Calculated properties

compound & space group & system & functional & remark & ²⁹Si isotropic hyperfine coupling constant [MHz] & silicon-29 dipolar hyperfine coupling constant (A∥ − A_iso)/2 [MHz] \\
\hline
4H-SiC & P6_3mc & O_C–Si_C complex, 4H polytype, charge +1, spin 1/2, on the hexagonal site of C and the quasi-cubic site of C, about Cs symmetry, nucleus: Si with 4 C at 1.86 to 1.90 Å, 3.1 Å from the atom with the most spin, mean of 2 alike & HSE06 & this charge is never the stable one; the isotropic part lacks core polarization & -15.8 & -0.93 \\
alpha-quartz SiO2 & - & S_O–S_O complex, charge +1, spin 1/2, about C2 symmetry, nucleus: Si with 3 O at 1.59 to 1.60 Å and 1 S at 2.13 Å, 2.13 Å from the atom with the most spin, mean of 2 alike & HSE06 & the isotropic part lacks core polarization & 13.5 & -0.66 \\
diamond cubic Si & Fd-3m & Ga_Si–Mn_i complex, charge +1, spin 5/2, about C3v symmetry, nucleus: Si with 4 Si at 2.35 to 2.36 Å, 4.48 Å from the atom with the most spin, mean of 6 alike & PBEsol on HSE06 geometries & the isotropic part lacks core polarization & -1.65 & -0.26 \\
m-ZrO2 & - & C_O–Si_Zr complex, charge +3, spin 1/2, on the O site with 3 Zr at a mean 2.09 Å, about C1 symmetry, nucleus: Si with 4 O at 1.71 to 1.84 Å and 1 C at 1.85 Å, part of the defect, 1.85 Å from the atom with the most spin & HSE06 & the isotropic part lacks core polarization & -55.0 & -5.52 \\
zircon-type ZrSiO4 & - & Y_Zr, charge +1, spin 1, about C1 symmetry, nucleus: Si with 4 O at 1.60 to 1.66 Å, 3.54 Å from the atom with the most spin & PBEsol on HSE06 geometries & the isotropic part lacks core polarization & 8.76 & -0.35 \\
beta-Si3N4 & - & Hf_Si–O_N complex, charge 0, spin 1/2, on the N site with 3 Si at a mean 1.73 Å, about Cs symmetry, nucleus: Si with 4 N at 1.73 to 1.74 Å, 4.64 Å from the atom with the most spin & DD-PBE0 on HSE06 geometries & this charge is never the stable one; the isotropic part lacks core polarization & -43.3 & -2.52 \\
zinc-blende SiGe & F-43m & Sn on Ge's site next to interstitial H, an ordered alloy, charge 0, spin 1/2, about C3v symmetry, nucleus: Si with 4 Ge at 2.40 Å, 6.14 Å from the atom with the most spin, mean of 3 alike & DD-PBE0 on HSE06 geometries & this charge is never the stable one; sensitive to the k-mesh; rough, as it's sensitive to the k-mesh; the isotropic part lacks core polarization & -4.37 & -1.55 \\